| Formula | System | Theory | Remark | Reactant adsorption energy (negative if bound) [eV] | Reaction energy ΔE<sub>r</sub> (product relative to isolated reactants) [eV] |
|---|---|---|---|---|---|
| α-quartz SiO<sub>2</sub>(10-10) with 7.6 vicinal silanols per 100 Å² | etch step (*O)2SiF2 + HF(g) → (*O)SiF3 + *OH (HF breaking the Si-O back bond; once the site has reacted with 1 HF), 1.31 nm² cell | HSE06-D3(BJ)//r²SCAN+rVV10 with a ωB97M-V cluster correction | not checked against measurements | -0.71 | -0.27 |